With r2SCAN+rVV10, we obtain for LiTlUSe3 (Cmcm, #63) an electron effective mass along [001] of 3.3 m_e, a me* along a of 5.0 m_e and an electron effective mass along the b axis of 11 m_e.
Calculations on GaAlCrF6 (C2, #5) with r2SCAN+U yield an electron effective mass along the b axis of 10 m_e, an electron effective mass at 2° from [101] of 17 m_e and an electron effective mass at 3° from [10−1] of 39 m_e.